DFT results

r2SCAN with spin–orbit coupling run on C6H9CdCl2N3S (P-1, triclinic) finished: spin splitting of the valence band = 0.00 meV, valence-band spin-splitting coefficient α = 0.00 eV Å, magnitude of the conduction-band spin splitting = 0.00 meV, conduction band spin splitting parameter αc = 0.00 eV Å
r2SCAN+U run on RhNiLi4O6 (C2, monoclinic) finished: cell volume per atom = 8 Å³/atom